Q: What does r²SCAN+SOC give for cubic Ru3ScC [Pm-3m] (remark: not checked against measurements)?
A: The ballistic conductance per unit area across the (001) plane is 0.611 ×10¹⁵ S/m², the ballistic conductance per unit area across the (110) plane is 0.554 ×10¹⁵ S/m², the ballistic conductance per unit area across the (111) plane is 0.557 ×10¹⁵ S/m² and the orientation-averaged ballistic conductance per unit area is 0.572 ×10¹⁵ S/m².

Task: estimate the LAK result for D022 TaAl3 (relaxed using the r2SCAN functional).
Answer: ballistic conductance per unit area across the (001) plane 0.147 ×10¹⁵ S/m², ballistic conductance per unit area across the (100) plane 0.128 ×10¹⁵ S/m², ballistic conductance per unit area across the (110) plane 0.125 ×10¹⁵ S/m², ballistic conductance per unit area across the (101) plane 0.136 ×10¹⁵ S/m² and ballistic conductance per unit area across the (111) plane 0.130 ×10¹⁵ S/m²

Task: estimate the DFT-HSE06 result for hexagonal Pt2Si3 [P63/mmc] (relaxed using the r2SCAN functional).
Answer: ballistic conductance per unit area across the (0001) plane 0.492 ×10¹⁵ S/m², ballistic conductance per unit area across the (10-10) plane 0.622 ×10¹⁵ S/m², ballistic conductance per unit area across the (11-20) plane 0.619 ×10¹⁵ S/m² and ballistic conductance per unit area across the (10-11) plane 0.611 ×10¹⁵ S/m²

Task: estimate the DFT-PBEsol result for orthorhombic Rh2Si [Pnma] (remark: not checked against measurements).
Answer: ballistic conductance per unit area across the (001) plane 0.586 ×10¹⁵ S/m², ballistic conductance per unit area across the (100) plane 0.578 ×10¹⁵ S/m², ballistic conductance per unit area across the (010) plane 0.521 ×10¹⁵ S/m², ballistic conductance per unit area across the (110) plane 0.535 ×10¹⁵ S/m², ballistic conductance per unit area across the (101) plane 0.593 ×10¹⁵ S/m² and ballistic conductance per unit area across the (011) plane 0.558 ×10¹⁵ S/m²

Task: estimate the LAK result for L21 AlNbNi2 (relaxed using the r2SCAN functional) (remark: the lattice has imaginary phonons at 295 K in one or more functionals).
Answer: ballistic conductance per unit area across the (001) plane 0.565 ×10¹⁵ S/m², ballistic conductance per unit area across the (110) plane 0.594 ×10¹⁵ S/m² and ballistic conductance per unit area across the (111) plane 0.621 ×10¹⁵ S/m²

Q: What does DFT-HSE06 give for tetragonal Al8Cu4Y [I4/mmm] (relaxed using the r2SCAN functional)?
A: The ballistic conductance per unit area across the (001) plane is 0.425 ×10¹⁵ S/m², the ballistic conductance per unit area across the (100) plane is 0.402 ×10¹⁵ S/m², the ballistic conductance per unit area across the (110) plane is 0.442 ×10¹⁵ S/m², the ballistic conductance per unit area across the (101) plane is 0.416 ×10¹⁵ S/m² and the ballistic conductance per unit area across the (111) plane is 0.416 ×10¹⁵ S/m².

Q: What does LAK give for orthorhombic CoW2B2 [Immm] (r2SCAN-relaxed structure, a < b < c)?
A: The ballistic conductance per unit area across the (111) plane is 0.739 ×10¹⁵ S/m².

Q: What does DFT-PBEsol give for Nb2InC MAX phase [P63/mmc] (r2SCAN structure)?
A: The ballistic conductance per unit area across the (0001) plane is 0.394 ×10¹⁵ S/m², the ballistic conductance per unit area across the (10-10) plane is 0.550 ×10¹⁵ S/m², the ballistic conductance per unit area across the (11-20) plane is 0.548 ×10¹⁵ S/m² and the ballistic conductance per unit area across the (10-11) plane is 0.549 ×10¹⁵ S/m².

Q: What does DFT-PBEsol give for orthorhombic NiAs2 [Pbca] (r2SCAN-relaxed structure, a < b < c)?
A: The ballistic conductance per unit area across the (111) plane is 0.159 ×10¹⁵ S/m².

Task: estimate the r²SCAN+SOC result for beta-MoB [Cmcm] (r2SCAN structure, axes c < a < b).
Answer: ballistic conductance per unit area across the (001) plane 1.23 ×10¹⁵ S/m², ballistic conductance per unit area across the (100) plane 0.896 ×10¹⁵ S/m², ballistic conductance per unit area across the (010) plane 0.969 ×10¹⁵ S/m², ballistic conductance per unit area across the (110) plane 0.916 ×10¹⁵ S/m², ballistic conductance per unit area across the (101) plane 1.04 ×10¹⁵ S/m² and ballistic conductance per unit area across the (011) plane 1.19 ×10¹⁵ S/m²

Q: What does DFT-r2SCAN give for Li2RhGa [F-43m] (remark: not checked against measurements)?
A: The ballistic conductance per unit area across the (001) plane is 0.810 ×10¹⁵ S/m², the ballistic conductance per unit area across the (110) plane is 0.766 ×10¹⁵ S/m², the ballistic conductance per unit area across the (111) plane is 0.767 ×10¹⁵ S/m² and the orientation-averaged ballistic conductance per unit area is 0.785 ×10¹⁵ S/m².

Q: What does LAK give for tetragonal Co2LaB2 [I4/mmm] (relaxed using the r2SCAN functional)?
A: The ballistic conductance per unit area across the (001) plane is 0.562 ×10¹⁵ S/m², the ballistic conductance per unit area across the (100) plane is 0.456 ×10¹⁵ S/m², the ballistic conductance per unit area across the (110) plane is 0.475 ×10¹⁵ S/m², the ballistic conductance per unit area across the (101) plane is 0.468 ×10¹⁵ S/m² and the ballistic conductance per unit area across the (111) plane is 0.484 ×10¹⁵ S/m².

Q: What does r²SCAN+SOC give for ZrBi2 [Pnnm] (r2SCAN structure, axes c < a < b) (remark: without dispersion, so weakly bound layers or chains may lie too far apart)?
A: The ballistic conductance per unit area across the (001) plane is 0.0845 ×10¹⁵ S/m², the ballistic conductance per unit area across the (100) plane is 0.0523 ×10¹⁵ S/m², the ballistic conductance per unit area across the (010) plane is 0.0887 ×10¹⁵ S/m², the ballistic conductance per unit area across the (110) plane is 0.0662 ×10¹⁵ S/m², the ballistic conductance per unit area across the (101) plane is 0.0823 ×10¹⁵ S/m² and the ballistic conductance per unit area across the (011) plane is 0.0865 ×10¹⁵ S/m².

Task: estimate the r²SCAN+SOC result for cubic Al2PdLi [Fm-3m] (relaxed using the r2SCAN functional).
Answer: ballistic conductance per unit area across the (001) plane 0.660 ×10¹⁵ S/m², ballistic conductance per unit area across the (110) plane 0.675 ×10¹⁵ S/m² and ballistic conductance per unit area across the (111) plane 0.718 ×10¹⁵ S/m²

Task: estimate the DFT-HSE06 result for beta-SrSi2 (relaxed using the r2SCAN functional).
Answer: ballistic conductance per unit area across the (001) plane 0.214 ×10¹⁵ S/m², ballistic conductance per unit area across the (100) plane 0.316 ×10¹⁵ S/m², ballistic conductance per unit area across the (110) plane 0.351 ×10¹⁵ S/m², ballistic conductance per unit area across the (101) plane 0.310 ×10¹⁵ S/m² and ballistic conductance per unit area across the (111) plane 0.347 ×10¹⁵ S/m²

Q: What does DFT-HSE06 give for orthorhombic In2AuNa [Cmcm] (crystal structure from r2SCAN, cell edges a, c, b in order of increasing length)?
A: The ballistic conductance per unit area across the (001) plane is 0.453 ×10¹⁵ S/m², the ballistic conductance per unit area across the (100) plane is 0.464 ×10¹⁵ S/m², the ballistic conductance per unit area across the (010) plane is 0.308 ×10¹⁵ S/m², the ballistic conductance per unit area across the (110) plane is 0.442 ×10¹⁵ S/m², the ballistic conductance per unit area across the (101) plane is 0.446 ×10¹⁵ S/m² and the ballistic conductance per unit area across the (011) plane is 0.403 ×10¹⁵ S/m².

Task: estimate the DFT-PBEsol result for tetragonal Tl2Pt [I4/mcm] (relaxed using the r2SCAN functional).
Answer: ballistic conductance per unit area across the (001) plane 0.412 ×10¹⁵ S/m², ballistic conductance per unit area across the (100) plane 0.516 ×10¹⁵ S/m², ballistic conductance per unit area across the (110) plane 0.489 ×10¹⁵ S/m², ballistic conductance per unit area across the (101) plane 0.435 ×10¹⁵ S/m² and ballistic conductance per unit area across the (111) plane 0.460 ×10¹⁵ S/m²

Q: What does r²SCAN+SOC give for orthorhombic BaLiGe2 [Pnma] (r2SCAN-relaxed structure, b < a < c)?
A: The ballistic conductance per unit area across the (001) plane is 0.0595 ×10¹⁵ S/m², the ballistic conductance per unit area across the (100) plane is 0.271 ×10¹⁵ S/m², the ballistic conductance per unit area across the (010) plane is 0.231 ×10¹⁵ S/m², the ballistic conductance per unit area across the (110) plane is 0.227 ×10¹⁵ S/m², the ballistic conductance per unit area across the (101) plane is 0.231 ×10¹⁵ S/m² and the ballistic conductance per unit area across the (011) plane is 0.216 ×10¹⁵ S/m².

Task: estimate the LAK result for IrSn2 [Fm-3m] (r2SCAN structure).
Answer: ballistic conductance per unit area across the (001) plane 0.595 ×10¹⁵ S/m², ballistic conductance per unit area across the (110) plane 0.588 ×10¹⁵ S/m² and ballistic conductance per unit area across the (111) plane 0.612 ×10¹⁵ S/m²

Task: estimate the DFT-HSE06 result for tetragonal PdLiH [P4/mmm] (relaxed using the r2SCAN functional).
Answer: ballistic conductance per unit area across the (001) plane 0.448 ×10¹⁵ S/m², ballistic conductance per unit area across the (100) plane 0.521 ×10¹⁵ S/m², ballistic conductance per unit area across the (110) plane 0.433 ×10¹⁵ S/m², ballistic conductance per unit area across the (101) plane 0.511 ×10¹⁵ S/m² and ballistic conductance per unit area across the (111) plane 0.464 ×10¹⁵ S/m²

Q: What does DFT-r2SCAN give for orthorhombic In2Au2Ba [Pnma] (r2SCAN-relaxed structure, b < a < c)?
A: The ballistic conductance per unit area across the (001) plane is 0.291 ×10¹⁵ S/m², the ballistic conductance per unit area across the (100) plane is 0.327 ×10¹⁵ S/m², the ballistic conductance per unit area across the (010) plane is 0.471 ×10¹⁵ S/m², the ballistic conductance per unit area across the (110) plane is 0.454 ×10¹⁵ S/m², the ballistic conductance per unit area across the (101) plane is 0.326 ×10¹⁵ S/m² and the ballistic conductance per unit area across the (011) plane is 0.455 ×10¹⁵ S/m².

Task: estimate the r²SCAN+SOC result for antiperovskite AlLa3C (relaxed using the r2SCAN functional).
Answer: ballistic conductance per unit area across the (001) plane 0.205 ×10¹⁵ S/m², ballistic conductance per unit area across the (110) plane 0.201 ×10¹⁵ S/m² and ballistic conductance per unit area across the (111) plane 0.204 ×10¹⁵ S/m²

Task: estimate the DFT-r2SCAN result for full-Heusler SnNbNi2 (relaxed using the r2SCAN functional) (remark: the lattice has imaginary phonons at 295 K in one or more functionals).
Answer: ballistic conductance per unit area across the (001) plane 0.616 ×10¹⁵ S/m², ballistic conductance per unit area across the (110) plane 0.625 ×10¹⁵ S/m² and ballistic conductance per unit area across the (111) plane 0.654 ×10¹⁵ S/m²

Task: estimate the DFT-PBEsol result for trigonal Cu2HfP2 [P-3m1] (relaxed using the r2SCAN functional).
Answer: ballistic conductance per unit area across the (0001) plane 0.225 ×10¹⁵ S/m², ballistic conductance per unit area across the (10-10) plane 0.183 ×10¹⁵ S/m², ballistic conductance per unit area across the (11-20) plane 0.178 ×10¹⁵ S/m² and ballistic conductance per unit area across the (10-11) plane 0.187 ×10¹⁵ S/m²

Q: What does LAK give for hexagonal BaGe3 [P63/mmc] (relaxed using the r2SCAN functional)?
A: The ballistic conductance per unit area across the (0001) plane is 0.666 ×10¹⁵ S/m², the ballistic conductance per unit area across the (10-10) plane is 0.181 ×10¹⁵ S/m², the ballistic conductance per unit area across the (11-20) plane is 0.187 ×10¹⁵ S/m² and the ballistic conductance per unit area across the (10-11) plane is 0.552 ×10¹⁵ S/m².

Q: What does LAK give for B2 GaRu (remark: not checked against measurements)?
A: The ballistic conductance per unit area across the (001) plane is 1.22 ×10¹⁵ S/m², the ballistic conductance per unit area across the (110) plane is 1.29 ×10¹⁵ S/m², the ballistic conductance per unit area across the (111) plane is 1.30 ×10¹⁵ S/m² and the orientation-averaged ballistic conductance per unit area is 1.28 ×10¹⁵ S/m².

Task: estimate the DFT-r2SCAN result for Zr6CoAs2 [P-62m] (r2SCAN structure).
Answer: ballistic conductance per unit area across the (0001) plane 0.772 ×10¹⁵ S/m², ballistic conductance per unit area across the (10-10) plane 0.281 ×10¹⁵ S/m², ballistic conductance per unit area across the (11-20) plane 0.284 ×10¹⁵ S/m² and ballistic conductance per unit area across the (10-11) plane 0.690 ×10¹⁵ S/m²

Q: What does r²SCAN+SOC give for MnP-type NiSi (remark: not checked against measurements)?
A: The ballistic conductance per unit area across the (001) plane is 0.509 ×10¹⁵ S/m², the ballistic conductance per unit area across the (100) plane is 0.638 ×10¹⁵ S/m², the ballistic conductance per unit area across the (010) plane is 0.559 ×10¹⁵ S/m², the ballistic conductance per unit area across the (110) plane is 0.602 ×10¹⁵ S/m², the ballistic conductance per unit area across the (101) plane is 0.623 ×10¹⁵ S/m² and the ballistic conductance per unit area across the (011) plane is 0.560 ×10¹⁵ S/m².

Q: What does DFT-r2SCAN give for LaRhZn [Pnma] (r2SCAN structure, axes b < a < c)?
A: The ballistic conductance per unit area across the (111) plane is 0.369 ×10¹⁵ S/m².

Q: What does LAK give for beta-Ta2H (r2SCAN-relaxed structure, a < b < c)?
A: The ballistic conductance per unit area across the (111) plane is 0.807 ×10¹⁵ S/m².

Task: estimate the DFT-PBEsol result for orthorhombic RuYSi [Pnma] (r2SCAN-relaxed structure, b < a < c).
Answer: ballistic conductance per unit area across the (001) plane 0.445 ×10¹⁵ S/m², ballistic conductance per unit area across the (100) plane 0.319 ×10¹⁵ S/m², ballistic conductance per unit area across the (010) plane 0.554 ×10¹⁵ S/m², ballistic conductance per unit area across the (110) plane 0.498 ×10¹⁵ S/m², ballistic conductance per unit area across the (101) plane 0.383 ×10¹⁵ S/m² and ballistic conductance per unit area across the (011) plane 0.528 ×10¹⁵ S/m²

Q: What does r²SCAN+SOC give for cubic Tl3Lu [Pm-3m] (relaxed using the r2SCAN functional)?
A: The ballistic conductance per unit area across the (001) plane is 0.608 ×10¹⁵ S/m², the ballistic conductance per unit area across the (110) plane is 0.613 ×10¹⁵ S/m² and the ballistic conductance per unit area across the (111) plane is 0.599 ×10¹⁵ S/m².